DFT results

Formula  Symmetry  Case  Theory  Remark  Result
tantalum  Im-3m, no. 229  freestanding nanowire (growth direction [110], diameter 1.54 nm), periodic cell containing 48 atoms  RPBE on rescaled r2SCAN geometries  functionals differ widely on its moments  density of states at the Fermi level 1.43 states/(eV atom)
tungsten  Im-3m, no. 229  Ru randomly substituted for W, 3.0 defects per 100 lattice sites  LDA on PBEsol geometries  -  density of states at the Fermi level 0.60 states/(eV atom)
Ru48W12C40 (amorphous)  -  melt-and-quench method  r2SCAN on PBEsol geometries  some light atoms bonded to each other; a learned potential made the glass  N(EF) 0.54 states/(eV atom)
tantalum carbide  Fm-3m, no. 225  self-supporting film (orientation (100), thickness 2.23 nm), thickness of 10 atomic planes  PBEsol on rescaled r2SCAN geometries  -  density of states at the Fermi level 0.283 states/(eV atom)
titanium aluminide  P4/mmm, no. 123  self-supporting film (orientation (110), thickness 1.83 nm), 13 atomic monolayers, Al termination top and bottom, 4-atom cell indexing  RPBE on rescaled r2SCAN geometries  functionals differ widely on its moments  density of states at the Fermi level 0.837 states/(eV atom)
copper dialuminide  I4/mcm, no. 140  Mg randomly substituted for Al, 4% of Al sites, equivalent to 2.9 per 100 total lattice sites  DFT-PBEsol  -  density of states at the Fermi level 0.34 states/(eV atom)
nickel  Fm-3m, no. 225  freestanding nanowire (growth direction [100], diameter 1 nm), periodic cell containing 26 atoms  DFT-PBEsol  a lower magnetic state may have been missed  density of states at the Fermi level 1.71 states/(eV atom)
Ru54Al36C10 (amorphous)  -  melt-and-quench method  r2SCAN on PBEsol geometries  a learned potential made the glass  N(EF) 0.59 states/(eV atom)